r2SCAN with semicore states gives an O atom (bonded to 2 In and 1 Zn at 1.86 to 2.10 Å) in amorphous InGaZnO4 (cooled at 270 K/ps) (defect-free, quenched sample 8) (remark: such values missed their lab check; a learned potential made the glass) a quadrupole coupling C_Q of ¹⁷O of 3.87 MHz.